Na3PdRh3O8 (R-3m) by r2SCAN+SOC → electronic band gap at the r2SCAN+SOC level 0.93 eV
TiVIr6 (P4/mmm) by r2SCAN → Ti-site Vzz -0.08 ×10²¹ V/m², electric field gradient asymmetry η at the titanium nucleus 0.00, absolute value of the nuclear quadrupole coupling constant of titanium 0.458 MHz, highest ν_NQR(Ti) 0.098 MHz, V-site Vzz 0.31 ×10²¹ V/m², electric field gradient asymmetry η at the vanadium nucleus 0.00
Cu2HfTe2S (C2/m) by r2SCAN → volume per atom 23.8 Å^3/atom
SrLaIr (P21/m) by r2SCAN → imaginary part of the interband dielectric function at 3 eV 9.8, imaginary part of the interband dielectric function at 5 eV 7.3
C16H12Cl2O2 (P-1) by r2SCAN+rVV10 → computed band-gap energy 2.74 eV
CaNi12P6 (R-3m) by r2SCAN → avg. Bader charge (Ca) 1.48 e, avg. Bader charge (Ni) 0.12 e, avg. Bader charge (P) -0.48 e
C24H16Cd2N14O6 (P-1) by r2SCAN+rVV10 → bulk modulus B 16 GPa
Ba4SrIn (P4/mmm) by r2SCAN → fractional change in magnetic moment per fractional change in volume -0.15, incompressibility K 11.9 GPa